Relaxed structures from a DFT study of the reaction Rh(CH2CHCH2)(CO)2* → Rh(CH2CCH2)(CO)2* + H* on Si-terminated MnP-type RhSi(011) (axes b < a < c) precovered with 7.6 CH3 per nm²

They can include metastable forms and reference structures, such as a clean host or a free molecule. Learned potentials proposed many of the starting structures, and made any amorphous part.

A slab (C12H36Rh48Si48), relaxed in rev-vdW-DF2 with the first 48 atoms held:
144
Lattice="13.2151 0 0 -5.5688 11.9845 0 0 0 25" pbc="T T F"
Si 12.645 1.027 6
Si 5.431 1.414 6
Si 7.949 4.023 6
Si 0.735 4.41 6
Si 3.253 7.019 6
Si 9.255 7.406 6
Si -1.443 10.016 6
Si 4.559 10.403 6
Rh 10.353 0.718 6.726
Rh 1.421 2.201 6.726
Rh 5.657 3.714 6.726
Rh 9.94 5.197 6.726
Rh 0.961 6.71 6.726
Rh 5.244 8.194 6.726
Rh -3.735 9.707 6.726
Rh 0.548 11.19 6.726
Rh 3.475 0.243 6.992
Rh 7.711 1.756 6.992
Rh -1.221 3.239 6.992
Rh 3.015 4.752 6.992
Rh 7.298 6.235 6.992
Rh -1.681 7.748 6.992
Rh 2.602 9.231 6.992
Rh 6.838 10.744 6.992
Si 3.701 2.543 7.718
Si 9.702 2.93 7.718
Si -0.995 5.539 7.718
Si 5.006 5.926 7.718
Si 7.524 8.535 7.718
Si 0.31 8.922 7.718
Si 2.828 11.531 7.718
Si -4.386 11.918 7.718
Si 0.161 2.173 8.795
Si 6.162 2.559 8.795
Si 8.68 5.169 8.795
Si 1.466 5.556 8.795
Si 3.984 8.165 8.795
Si -3.23 8.552 8.795
Si -0.712 11.161 8.795
Si 5.289 11.548 8.795
Rh 6.848 0.35 9.521
Rh 11.084 1.863 9.521
Rh 2.152 3.346 9.521
Rh 6.388 4.859 9.521
Rh -2.544 6.343 9.521
Rh 1.692 7.856 9.521
Rh 5.975 9.339 9.521
Rh -3.004 10.852 9.521
Rh 4.239 1.39 9.701
Rh -0.469 4.377 9.71
Rh 3.74 5.894 9.746
Rh 8.047 7.376 9.744
Rh -0.965 8.903 9.744
Rh 3.365 10.382 9.708
Rh 8.432 2.916 9.754
Rh 7.587 11.959 9.763
Si 1.084 10.077 10.425
Si 9.108 0.717 10.483
Si 1.973 1.091 10.453
Si 4.418 3.7 10.476
Si 10.464 4.065 10.469
Si -0.293 6.68 10.465
Si 5.779 7.062 10.476
Si 8.231 9.717 10.463
Si 2.322 6.747 11.596
Si 5.621 0.398 11.67
Si 11.602 0.785 11.707
Si 0.925 3.346 11.662
Si 6.931 3.822 11.664
Si 9.487 6.385 11.674
Si 4.782 9.408 11.699
Si -2.497 9.792 11.697
Rh 3.294 0.141 12.146
Rh -1.399 3.134 12.182
Rh 2.451 9.116 12.156
Rh 6.812 10.553 12.177
Rh 7.593 1.591 12.324
Rh 2.881 4.546 12.333
Rh -0.2 10.106 12.348
Rh 4.974 2.622 12.415
Rh 9.211 4.108 12.415
Rh 0.292 5.592 12.446
Rh 7.198 6.104 12.367
Rh 4.532 7.096 12.4
Rh -1.764 7.574 12.357
Rh 8.777 8.575 12.393
Rh 4.07 11.583 12.423
Rh 0.614 1.078 12.489
Si 0.567 7.931 12.893
Si 9.877 1.91 13.289
Si 2.748 2.181 13.309
Si 5.171 4.925 13.312
Si -1.968 5.233 13.31
Si 6.475 8.353 13.273
Si -4.207 10.888 13.312
Si 1.808 11.229 13.268
C 6.938 2.025 14.337
C 2.041 5.069 14.276
H 0.919 5.088 14.37
C 7.944 5.914 14.383
C -1.922 8.152 14.442
C 0.045 1.508 14.522
H 5.856 1.844 14.494
H 8.82 6.559 14.511
H -1.851 9.244 14.518
H 7.158 3.071 14.568
H 8.249 4.879 14.626
H 2.415 6.052 14.59
H 12.373 0.89 14.688
H -0.19 2.567 14.699
H -2.881 7.824 14.86
H 7.468 1.389 15.048
H 2.335 4.309 15.002
H -1.114 7.707 15.037
H 7.172 6.216 15.095
C 6.153 8.659 15.129
C 1.578 11.007 15.147
H 0.839 1.189 15.196
C 9.986 1.844 15.194
C 3.028 2.038 15.198
C 5.143 4.918 15.22
C -1.947 5.15 15.216
H 5.872 9.719 15.237
C -4.077 10.613 15.196
H 1.579 9.923 15.333
H 3.057 0.964 15.43
H 4.016 2.452 15.436
H -4.075 9.539 15.421
H -1.839 4.096 15.504
H 5.33 8.044 15.521
H 0.617 11.42 15.493
H 9.683 0.858 15.576
H 11.001 2.047 15.552
H 9.317 2.606 15.624
H 4.223 4.449 15.581
H -1.091 5.705 15.626
H 5.155 5.951 15.599
H -3.168 11.052 15.633
H 5.995 4.385 15.66
H 10.351 5.538 15.681
H 7.053 8.482 15.737
H -4.955 11.058 15.686
H 2.388 11.459 15.741
H 2.286 2.511 15.854
